* Si3N4 film on the Si(111) substrate, N atom (bonded to 1 H at 1.01 Å and 2 Si at 1.68 to 1.72 Å; 3.2 Å from the defect's centre; 5.0 Å into the amorphous Si3N4 from the other interface) at an N vacancy (charge +1; 4.2 Å into the amorphous Si3N4 from the interface) in a stack: HSE06 hybrid DFT (remark: one small model of the interface; atoms move off their sites) N IAO charge (ground state) -1.02 e
* SiO2-on-Si3N4 structure, N atom (bonded to 3 Si at 1.71 to 1.75 Å; 2.8 Å from the defect's centre; 6.4 Å into the amorphous Si3N4 from the other interface) at an N vacancy (charge +1; 6.2 Å into the amorphous Si3N4 from the interface) in a stack: HSE06 hybrid DFT (remark: one small model of the interface) N IAO charge (ground state) -1.10 e